When YRu2Si2 [Fmmm] is calculated with PBEsol (remark: doubtful: it relaxed to a cell whose proportions differ from the given one's by over 8%), the calculated band gap is 0.00 eV.
We ran HSE06 on tungsten ditelluride [R3m, no. 160] ((0001) plane strained biaxially by +1.5%) and found that its calculated band gap is 1.08 eV. When WTe2 (1T', 6-layer polytype) is measured, the band gap is 0.06 eV (quantum spin Hall monolayer on bilayer graphene/6H-SiC, scanning tunneling spectroscopy).
When MgCu2GeSe4 [I-42m, no. 121] is calculated with PET-OMat-S (machine-learned potential), the formation energy is -0.49 eV/atom.
When MgSc2HfO6 [R3, no. 146] is calculated with MACE-MPA-0 (machine-learned potential) (remark: without LO-TO splitting), the highest zone-center phonon frequency is 650 cm-1.
When YCuOS [R-3m, no. 166] is calculated with PBEsol, the hole mass (harmonic mean over directions) is 0.740 m_e, the shear modulus (Hill average) is 56.33 GPa, the Young's modulus (Hill average) is 147.0 GPa, the elastic constant C11 is 205.7 GPa and the elastic constant C12 is 99.07 GPa.
When VZn [P21/m, no. 11] (in the unit cell of VCu) is calculated with optB88-vdW (remark: doubtful), the mean Fermi velocity is 2.791 10⁵ m/s.
When ordered BaSe0.5S0.5 [P4/mmm, no. 123] is calculated with MACE-MPA-0 (machine-learned potential), the volume is 35.5 Å³/atom.
When SrLaSi2 [Cmcm, no. 63] is calculated with r2SCAN+D3(BJ), the volume is 26.5 Å³/atom.
We ran HSE06 on PbSnSeS [Pmm2, no. 25] ((100) plane strained biaxially by +3%) and found that its calculated band gap is 0.17 eV.
We ran LDA on Sr2CuO2F2 [I4/mmm, no. 139] and found that its density of states within about 0.2 eV of the Fermi level is 0.102 states/eV per atom.
We ran rVV10 on BiGaO2S [P4mm, no. 99] and found that its elastic constant C13 is 53.83 GPa, its elastic constant C33 is 129.9 GPa, its elastic constant C44 is 26.41 GPa, its Poisson's ratio (Hill average) is 0.318, its longitudinal speed of sound in a polycrystal is 4.673 km/s and its transverse speed of sound in a polycrystal is 2.412 km/s.
When Ca3W2N6 [I4/mmm] (-3.6% biaxial strain in the (001) plane) is calculated with MS1, the calculated band gap is 0.00 eV.
We ran LDA+U on LiFeO3 [R-3] and found that its hole mass (harmonic mean over directions) is 2.588 m_e and its largest spin moment on one atom is 2.669 μB.
When ordered AlAs0.2Sb0.8 [I-4, no. 82] (pressurized to 1.5 GPa) is calculated with GW (G₀W₀@HSE06), the calculated smallest direct gap is 2.332 eV.
We ran HISS on Fe3Ni5 [P2/m, no. 10] (remark: doubtful: it relaxed to a cell whose proportions differ from the given one's by over 8%) and found that its density of states within about 0.4 eV of the Fermi level is 0.255 states/eV per atom, its spin polarisation near the Fermi level is -17.63 % and its largest spin moment on one atom is 3.432 μB.
When ordered BaS0.25Se0.75 [R-3m, no. 166] is calculated with PBEsol, the lowest optical phonon at the zone centre (negative if imaginary) is 49.94 cm⁻¹, the mean electronic relative permittivity is 5.378, the mean lattice thermal conductivity at 300 K is 4.627 W/(m K), the lattice thermal conductivity across the c axis at 300 K is 4.625 W/(m K), the lattice thermal conductivity along the c axis at 300 K is 4.633 W/(m K) and the mean lattice thermal conductivity at 300 K with a single isotope of each element is 4.685 W/(m K).